## H/Si(100)-(2×1) with H-Si-Si-H dimers, etch step (*Si)2(*SiH)CF + HF(g) → (*Si)2CHF + *SiHF (HF breaking the C-Si dimer bond; C in place of the reacting Si atom), 1.18 nm² surface cell
rev-vdW-DF2//r2SCAN+rVV10 results
remark: r2SCAN+rVV10 missed its lab check on barriers
ΔE‡ relative to the adsorbed reactants: 1.62 eV

## wurtzite BeO (P6$_{3}$mc), gold interstitial ($\mathrm{Au_{i}}$)
G0W0 from r2SCAN + r2SCAN relaxation energies results
remark: a lower state may be missing; spin-orbit coupling matters here, and is left out; less sure for a partly filled d or f shell; the carriers may be the host's own; the host's gap may be too narrow; the guest may have taken a host atom's site; not converged with the cell's size; not checked against measurements
ε(+1/-1) − E$_{v}$: 6.66 eV

## amorphous In-Ga-Zn-O (In:Ga:Zn = 1:4:1), O atom (neighbours Ga at 1.89 Å (which has 5 O), Ga at 2.01 Å (6 O), In at 2.22 Å (5 O)), pristine, quenched model 2, 1 eV broadening, energies calibrated against the measured ZnO peak
r2SCAN with half a core hole results
remark: not checked against measurements; a learned potential made the glass
O K-edge absorption cross section at the 1st of 3 peaks: 1.02 Mb
O K-edge XAS intensity at the top of peak 2 of 3 (as a cross section): 0.96 Mb
peak absorption cross section σ$_{peak}$ at the oxygen K edge (3rd peak out of 3): 1.01 Mb

## gaseous GeH3Br, name: bromogermane
binary-encounter-Bethe (BEB) theory on G0W0 levels//ωB97X-D3(BJ) results
remark: not checked against measurements
electron collisional ionisation rate coefficient in a Maxwellian plasma with kT_e = 2 eV: 2.6e-16 m³/s
electron collisional ionisation rate coefficient in a Maxwellian plasma with kT_e = 3 eV: 2.2e-15 m³/s
electron collisional ionisation rate coefficient in a Maxwellian plasma with kT_e = 5 eV: 1.5e-14 m³/s
electron collisional ionisation rate coefficient in a Maxwellian plasma with kT_e = 10 eV: 7.3e-14 m³/s

## reaction Ir(CH2CHCHCH2)Cp(g) + 10 H2O(g) → Ir(s) + CH2CHCHCH2(g) + 5 CO2(g) + 25/2 H2(g)
ωB97M(2) with measured sublimation enthalpies results
remark: the same calculation in ωB97M-V missed its lab check
298 K reaction enthalpy: 3.75 eV

## splitting of W(CO)$_{3}$* into co-products W(CO)$_{2}$* and CO* on the (110) face of tungsten
harmonic transition-state theory on rev-vdW-DF2 results
remark: this method missed its lab check on barriers; only an estimate, as no saddle converged
log10 k$_{fwd}$ (s⁻¹) at 200 °C: 6.8
log10 k$_{fwd}$ (s⁻¹) at 300 °C: 7.9
log10 k$_{fwd}$ (s⁻¹) at 400 °C: 8.7
common logarithm of the rate constant of the back reaction in s⁻¹ per site, at 300 °C and unit coverages: 6.6

## beta-Si$_{3}$N$_{4}$, niobium substituting for silicon ($\mathrm{Nb_{Si}}$), charge 0, spin 1/2, about Cs symmetry, nucleus: Si with 4 N at 1.71 to 1.76 Å, 3.0 Å from the atom with the most spin, mean of 2 alike
PBEsol on HSE06 geometries results
remark: the isotropic part lacks core polarization
isotropic part of the ²⁹Si hyperfine tensor: -19.8 MHz
silicon-29 dipolar hyperfine coupling constant (A∥ − A$_{iso}$)/2: 0.68 MHz

## RuCl₂(CO)₃* dissociation into RuCl₂(CO)₂* and CO* on O-precovered Ru(0001) (7.9 O/nm²), surface cell area 1.02 nm²
optB88-vdW//rev-vdW-DF2 results
remark: the same calculation in rev-vdW-DF2 missed its lab check on clean surfaces' barriers
forward activation barrier from the adsorbed reactant: 0.52 eV
apparent activation energy relative to the gas-phase reactant: -2.24 eV
TS energy shift, covered minus clean surface, gas-referenced: 2.31 eV